Simulation summary

* Sc₈C₃N in R-3m, interstitial O (Oᵢ): DFT-r2SCAN binding energy of an extra oxygen atom to the host lattice 6.73 eV, ΔV on adding one O atom -7.2 Å^3, net cell magnetic moment change ΔM for one added O atom 0.00 μ_B
* Sc₃Ir₂Cu in Cmmm: DFT-r2SCAN net magnetization 0.00 μB/atom
* Sr₃ScCrO₆ in R-3c: DFT-r2SCAN modulus of elasticity in shear 74 GPa, elastic modulus (E) 186 GPa
* orthorhombic gadolinium orthoaluminate: r2SCAN (on a learned potential's structures, which DFT didn't relax again where its forces were small, with any size correction from that potential's own relaxations) (remark: here with no correction for the supercell's size) 3D percolation barrier for vacancy-mediated O migration 0.62 eV